Computed values

Q: What does r2SCAN + spin-orbit coupling give for Hf3TiSe8 [R-3m]?
A: The spin splitting of the valence band is 0.00 meV, the linear spin-splitting coefficient for holes is 0.00 eV Å, the spin splitting of the conduction band is 0.00 meV and the conduction band spin splitting parameter α$_c$ is 0.00 eV Å.

Task: estimate the r2SCAN + spin-orbit coupling result for triclinic C₅H₄LiNO₃S [P1̄, No. 2].
Answer: spin splitting of the valence band 0.00 meV, linear spin-splitting coefficient for holes 0.00 eV Å, spin splitting of the conduction band 0.00 meV and conduction band spin splitting parameter α$_c$ 0.00 eV Å

Q: What does r2SCAN + spin-orbit coupling give for monoclinic K$_2$PbRh$_2$O$_6$ [C2/m]?
A: The spin splitting of the valence band is 0.00 meV, the linear spin-splitting coefficient for holes is 0.00 eV Å, the spin splitting of the conduction band is 0.00 meV and the conduction band spin splitting parameter α$_c$ is 0.00 eV Å.

Q: What does r2SCAN + spin-orbit coupling give for FrNaCl2 [P4/nmm]?
A: The spin splitting of the valence band is 0.00 meV, the linear spin-splitting coefficient for holes is 0.00 eV Å, the spin splitting of the conduction band is 0.00 meV and the conduction band spin splitting parameter α$_c$ is 0.00 eV Å.

Task: estimate the r2SCAN + spin-orbit coupling result for monoclinic Rb$_3$Bi$_2$SbTe$_6$ [C2/m].
Answer: spin splitting of the valence band 0.00 meV, linear spin-splitting coefficient for holes 0.00 eV Å, spin splitting of the conduction band 0.00 meV and conduction band spin splitting parameter α$_c$ 0.00 eV Å

Task: estimate the r2SCAN + spin-orbit coupling result for cubic Rb₂AgGaF₆ [Fm3̄m, No. 225].
Answer: spin splitting of the valence band 0.00 meV, linear spin-splitting coefficient for holes 0.00 eV Å, spin splitting of the conduction band 0.00 meV and conduction band spin splitting parameter α$_c$ 0.00 eV Å

Q: What does r2SCAN + spin-orbit coupling give for SnBr2 [Pnma]?
A: The spin splitting of the valence band is 0.00 meV, the linear spin-splitting coefficient for holes is 0.00 eV Å, the spin splitting of the conduction band is 0.00 meV and the conduction band spin splitting parameter α$_c$ is 0.00 eV Å.

Task: estimate the r2SCAN + spin-orbit coupling result for rhombohedral Tl$_2$AgScCl$_6$ [R$\bar{3}$].
Answer: spin splitting of the valence band 0.00 meV, linear spin-splitting coefficient for holes 0.00 eV Å, spin splitting of the conduction band 0.00 meV and conduction band spin splitting parameter α$_c$ 0.00 eV Å

Q: What does r2SCAN + spin-orbit coupling give for triclinic Bi$_3$SbO$_7$ [P$\bar{1}$]?
A: The spin splitting of the valence band is 0.00 meV, the linear spin-splitting coefficient for holes is 0.00 eV Å, the spin splitting of the conduction band is 0.00 meV and the conduction band spin splitting parameter α$_c$ is 0.00 eV Å.

Q: What does r2SCAN + spin-orbit coupling give for rhombohedral Ir$_2$S$_3$ [R$\bar{3}$c]?
A: The spin splitting of the valence band is 0.00 meV, the linear spin-splitting coefficient for holes is 0.00 eV Å, the spin splitting of the conduction band is 0.00 meV and the conduction band spin splitting parameter α$_c$ is 0.00 eV Å.

Task: estimate the r2SCAN + spin-orbit coupling result for LaSiBO$_5$ stillwellite [P3$_1$].
Answer: spin splitting of the valence band 0.00 meV, spin splitting of the conduction band 17 meV and conduction band spin splitting parameter α$_c$ 0.07 eV Å

Q: What does r2SCAN + spin-orbit coupling give for trigonal Pb$_2$Bi$_2$Te$_4$S [P$\bar{3}$m1]?
A: The spin splitting of the valence band is 0.00 meV, the linear spin-splitting coefficient for holes is 0.00 eV Å, the spin splitting of the conduction band is 0.00 meV and the conduction band spin splitting parameter α$_c$ is 0.00 eV Å.